Simulation summary

Compound; Symmetry; System; Functional; Result
YB4; P4/mbm; Ag substituting for Y, 1 in 8; HSE; near-Fermi-level density of states (DOS, window half-width ≈ 0.4 eV) 0.111 states/eV per atom
pentlandite Co8FeS8; -; neutral Co vacancy (VCo), 34-atom supercell, elemental reference states; GGA-PBEsol; formation energy E_f 1.04 eV